Computed values

compound  case  functional  remark  O K-edge NEXAFS onset shift referenced to the same atom without the defect [eV]  E_centroid(with defect) − E_centroid(without defect) for the same atom's O K-edge absorption [eV]
non-crystalline In-Zn oxide of metal composition In:Zn = 1:3  O atom (of a hydroxyl; neighbours Zn at 2.04 Å (which has 5 O), Zn at 2.10 Å (4 O), In at 2.32 Å (6 O); H at 0.970 Å; 0.97 Å from the defect) at interstitial H (charge +1; as a hydroxyl; nearest metals Zn at 2.4 Å, Zn at 2.4 Å, Zn at 2.4 Å, In at 2.5 Å and In at 2.7 Å)  LAK with a full core hole on r2SCAN geometries  such values missed their lab check; a learned potential made the glass  1.95  0.67
a-InGaZnO₄ cooled at a rate of 3 × 10¹² K/s  O atom (of a hydroxyl; neighbours Zn at 1.97 Å (which has 4 O), Zn at 1.99 Å (5 O); H at 0.972 Å; 0.97 Å from the defect) at interstitial H (charge +1; as a hydroxyl; nearest metals Zn at 2.4 Å, Zn at 2.5 Å, In at 2.7 Å, Ga at 2.7 Å and Zn at 2.8 Å)  r2SCAN with half a core hole  such values missed their lab check; a learned potential made the glass; includes a lasting rearrangement of the glass  2.48  1.61
amorphous In2O3  O atom (of a hydroxyl; neighbours In at 2.14 Å (which has 6 O), In at 2.17 Å (6 O), In at 2.20 Å (5 O); H at 1.044 Å; 1.04 Å from the defect) at interstitial H (charge +1; as a hydroxyl; nearest metals In at 2.5 Å, In at 2.6 Å, In at 2.7 Å, In at 2.7 Å and In at 2.7 Å)  r2SCAN with half a core hole  such values missed their lab check; a learned potential made the glass  1.48  2.20
amorphous oxide with a metal composition of In:Ga:Zn = 1:2:1  O atom (neighbours Ga at 1.82 Å (which has 4 O), Ga at 1.89 Å (5 O), In at 2.09 Å (5 O); 2.66 Å from the defect) at an O vacancy (charge 0; the missing O was bonded to 1 In, 2 Ga and 1 Zn; nearest metals Ga at 1.6 Å, In at 1.7 Å, Ga at 2.5 Å, Zn at 2.6 Å and In at 3.8 Å)  r2SCAN with a full core hole  such values missed their lab check; a learned potential made the glass  -0.11  -0.14
amorphous In-Ga-Zn oxide (In:Ga:Zn = 1:1:2)  O atom (of a hydroxyl; neighbours Zn at 1.96 Å (which has 4 O), In at 2.13 Å (5 O); H at 0.979 Å; 0.98 Å from the defect) at interstitial H (charge +1; as a hydroxyl; nearest metals Zn at 2.3 Å, In at 2.5 Å, Zn at 2.6 Å, In at 2.7 Å and Zn at 3.2 Å)  r2SCAN with a full core hole  such values missed their lab check; a learned potential made the glass  2.03  1.08
amorphous oxide with a metal composition of In:Ga:Zn = 2:1:1  O atom (neighbours Ga at 1.86 Å (which has 5 O), Zn at 1.87 Å (4 O), In at 2.05 Å (5 O); 2.51 Å from the defect) at an O vacancy (charge +2; the missing O was bonded to 2 In and 2 Zn; nearest metals Zn at 2.2 Å, Zn at 2.4 Å, In at 2.5 Å, In at 2.7 Å and Ga at 2.9 Å)  r2SCAN with a full core hole  such values missed their lab check; a learned potential made the glass; includes a lasting rearrangement of the glass  0.41  0.32
amorphous oxide with a metal composition of In:Ga:Zn = 2:2:1  O atom (of a hydroxyl; neighbours Zn at 1.99 Å (which has 4 O), In at 2.17 Å (5 O), In at 2.59 Å (6 O); H at 1.010 Å; 1.01 Å from the defect) at interstitial H (charge +1; as a hydroxyl; nearest metals Zn at 2.4 Å, In at 2.6 Å, In at 2.7 Å, Zn at 2.8 Å and Ga at 2.9 Å)  r2SCAN with half a core hole  such values missed their lab check; a learned potential made the glass  1.70  1.22
amorphous oxide with a metal composition of In:Ga:Zn = 5:1:3  O atom (neighbours Zn at 1.92 Å (which has 4 O), Ga at 1.94 Å (5 O), In at 2.19 Å (5 O), In at 2.35 Å (6 O); 3.21 Å from the defect) at an O vacancy (charge +2; the missing O was bonded to 1 Ga and 2 Zn; nearest metals Zn at 2.4 Å, Ga at 2.5 Å, Zn at 2.7 Å, Zn at 3.0 Å and Zn at 3.4 Å)  r2SCAN with a full core hole  such values missed their lab check; a learned potential made the glass; includes a lasting rearrangement of the glass  -0.51  0.35
non-crystalline Ga₂O₃  O atom (neighbours Ga at 1.81 Å (which has 4 O), Ga at 1.81 Å (4 O); 2.89 Å from the defect) at an O vacancy (charge 0; the missing O was bonded to 3 Ga; nearest metals Ga at 1.4 Å, Ga at 1.5 Å, Ga at 2.3 Å, Ga at 3.2 Å and Ga at 3.6 Å)  r2SCAN with half a core hole  such values missed their lab check; a learned potential made the glass  -0.89  -0.61
non-crystalline In-Ga oxide of metal composition In:Ga = 1:1  O atom (of a hydroxyl; neighbours Ga at 1.95 Å (which has 5 O), In at 2.09 Å (6 O), In at 2.49 Å (6 O); H at 0.971 Å; 0.97 Å from the defect) at interstitial H (charge +1; as a hydroxyl; nearest metals Ga at 2.5 Å, Ga at 2.6 Å, In at 2.7 Å, In at 3.0 Å and In at 3.0 Å)  LAK with a full core hole on r2SCAN geometries  such values missed their lab check; a learned potential made the glass  2.55  1.03
amorphous In-Ga-Zn oxide (In:Ga:Zn = 4:2:3)  O atom (neighbours In at 2.11 Å (which has 5 O), In at 2.14 Å (6 O), In at 2.18 Å (5 O); 2.56 Å from the defect) at an O vacancy (charge +2; the missing O was bonded to 1 In, 2 Ga and 1 Zn; nearest metals In at 2.2 Å, Ga at 2.2 Å, Ga at 2.4 Å, Zn at 3.1 Å and Ga at 3.2 Å)  LAK with a full core hole on r2SCAN geometries  such values missed their lab check; a learned potential made the glass; the structure isn't a minimum in HSE06  -0.22  -0.12
non-crystalline In-Ga oxide of metal composition In:Ga = 3:1  O atom (neighbours Ga at 1.83 Å (which has 4 O), In at 2.09 Å (5 O), In at 2.15 Å (5 O); 3.02 Å from the defect) at an O vacancy (charge 0; the missing O was bonded to 3 In and 1 Ga; nearest metals Ga at 1.5 Å, In at 1.8 Å, In at 2.4 Å, In at 3.3 Å and Ga at 3.3 Å)  r2SCAN with half a core hole  such values missed their lab check; a learned potential made the glass  -0.69  -0.09
amorphous In-Ga-Zn oxide (In:Ga:Zn = 4:1:1)  O atom (neighbours Ga at 1.87 Å (which has 5 O), In at 2.08 Å (6 O), In at 2.14 Å (5 O); 2.56 Å from the defect) at an O vacancy (charge 0; the missing O was bonded to 3 In and 1 Zn; nearest metals In at 1.7 Å, In at 2.1 Å, Zn at 2.3 Å, In at 2.4 Å and Zn at 3.3 Å)  r2SCAN with half a core hole  such values missed their lab check; a learned potential made the glass; it may ionize in a larger cell  -0.24  -0.02
amorphous oxide with a metal composition of In:Ga:Zn = 5:1:6  O atom (of a hydroxyl; neighbours In at 2.15 Å (which has 5 O), In at 2.20 Å (6 O), Zn at 2.27 Å (5 O); H at 0.973 Å; 0.97 Å from the defect) at interstitial H (charge +1; as a hydroxyl; nearest metals Zn at 2.3 Å, In at 2.4 Å, In at 2.5 Å, Zn at 2.6 Å and In at 3.0 Å)  r2SCAN with half a core hole  such values missed their lab check; a learned potential made the glass  2.30  1.32
amorphous oxide with a metal composition of In:Ga:Zn = 10:1:1  O atom (neighbours Ga at 1.87 Å (which has 4 O), In at 2.09 Å (5 O), In at 2.10 Å (4 O); 2.35 Å from the defect) at an O vacancy (charge 0; the missing O was bonded to 3 In; nearest metals In at 1.7 Å, In at 2.1 Å, In at 2.1 Å, In at 3.1 Å and In at 3.6 Å)  LAK with a full core hole on r2SCAN geometries  such values missed their lab check; a learned potential made the glass  -0.42  0.02
amorphous In-Zn oxide (In:Zn = 1:1)  O atom (neighbours In at 2.07 Å (which has 5 O), Zn at 2.12 Å (4 O), In at 2.21 Å (6 O), In at 2.55 Å (5 O); 2.93 Å from the defect) at an O vacancy (charge +2; the missing O was bonded to 3 In; nearest metals In at 1.9 Å, In at 2.1 Å, In at 2.6 Å, Zn at 2.9 Å and Zn at 3.3 Å)  r2SCAN with a full core hole  such values missed their lab check; a learned potential made the glass  -0.28  -0.13